DFT results

Within HSE06 hybrid DFT, SiPS (Pnma) is found to have a calculated min. direct gap of 2.23 eV.